DFT results

According to DFT (r2SCAN), HfZr₃NbN₅ (I4mm, no. 107) (remark: doubtful) has a DOS near EF (about ±0.4 eV) of 0.343 states/eV per atom.

According to hybrid DFT (HSE06), I substituting for Se in Cd3SeTe2 (Cc) (1 in 6) has a theoretical largest gap near EF of 1.345 eV and a theoretical HOMO-LUMO gap of 0.000 eV.

According to HSE12s, a (110) slab of TaW₂Mo (P4mm, no. 99) (4.5 Å thick film) has a DOS near EF (about ±0.2 eV) of 1.010 states/eV per atom.

At the OFR2 level, substitutional Ag on the Mo site in Ta₃W₂Mo (Cmmm, no. 65) (with 25% silver) shows a DOS near EF (about ±0.4 eV) of 0.678 states/eV per atom.

At the hybrid DFT (HSE06) level, Ti₃InN (Cmmm, no. 65) shows a DOS near EF (about ±0.4 eV) of 0.472 states/eV per atom.

At the r2SCAN+D3(BJ) level, a nanosheet of TaMoS₄ (Pmma, no. 51) (1 ML) shows a cleavage energy of 0.46 J/m2.

According to hybrid DFT (HSE06), CaZnSbH (R3̄m, no. 166) has a formation energy of -0.61 eV atom⁻¹.

At the hybrid DFT (HSE06) level, a (112̄0)-oriented film of hafnium mononitride (approx. thickness 8 Å, Mo instead of the outermost Hf) shows a DOS near EF (about ±0.2 eV) of 0.348 states/eV per atom.

At the r2SCAN+rVV10 level, B2 PdCu (Pm3̄m, no. 221) shows a DOS near EF (about ±0.4 eV) of 0.984 states/eV per atom.

According to MGGAC, a (112̄0) slab of HfTiNi₂ (R3̄m, no. 166) (4.1 Å thick film) has a work function φ of 3.79 eV.

According to DFT (LDA), Mg₂AgGaS₄ (I4̄2m, no. 121) has a theoretical band-gap energy of 2.06 eV.

At the HSEsol level, Hf₄RuZn₃ (P4/mmm, no. 123) shows a theoretical band-gap energy of 0.00 eV.

At the DFT (r2SCAN) level, a (101̄0) slab of Sc₆Sn₂Si (P6̄2m, no. 189) (6.6 Å thick film) shows a nearest-neighbor distance averaged over all atoms of 2.855 angstrom, a vertical distance between the film's topmost and bottommost nuclei of 4.785 angstrom and a minimum nearest-neighbour distance of 2.722 angstrom.

According to DFT-PBEsol, Zn₃In₂Se₆ (R3, no. 146) has a formation energy of -0.59 eV atom⁻¹.

At the DFT (r2SCAN) level, substitutional Rh on the Co site (site 1 of 3) in UCo₃ (C2/m, no. 12) (substituted fraction x = 1/27) shows a ΔE_sub of -0.35 eV.

At the DFT-PBEsol level, neutral O at an interstitial site in PdAu₃ (Pmm2, no. 25) (simulation box of 32 atoms) shows a DOS near EF (about ±0.4 eV) of 0.412 states/eV per atom.

According to DD-r2SCANH, brownmillerite-type dicalcium aluminate has a theoretical largest gap near EF of 6.984 eV and a theoretical HOMO-LUMO gap of 6.984 eV.

At the hybrid DFT (HSE06) level, Cu substituting for Zn in ZnAl (P4/mmm) (1 in 16) shows a DOS near EF (about ±0.4 eV) of 0.270 states/eV per atom.

According to DFT (LDA), substitutional Ge on the Si site in CoPdSi (P4/nmm, no. 129) (substituted fraction x = 1/8) has a DOS near EF (about ±0.4 eV) of 0.878 states/eV per atom.

At the MACE-MPA-0 (machine-learned potential) level, Fe3Co2Ga (C2/m) shows a mean atomic volume of 12.0 Å³ per atom.

According to BEEF-vdW, a (101) slab of Nb₂WSi₂ (P4/mbm, no. 127) (9.3 Å thick film) has a DOS near EF (about ±0.2 eV) of 0.648 states/eV per atom.

At the DFT-PBEsol level, substitutional P on the Te site (site 1 of 2) in In₄BiTe₃ (I4/mmm, no. 139) (substituted fraction x = 1/12) shows a DOS near EF (about ±0.4 eV) of 0.346 states/eV per atom.

At the DFT (LDA) level, the (110) surface of NiAl4 (I4/mmm) (5.9 Å film) (remark: doubtful) shows a DOS near EF (about ±0.2 eV) of 0.447 states/eV per atom.

According to DFT (LDA), substitutional vanadium on the Ti site (11-fold site) in Ti₂Si₃ (Fmmm, no. 69) (substituted fraction x = 1/12) (remark: doubtful: it includes the strain energy of another functional's geometry) has a ΔE_sub of 1.19 eV.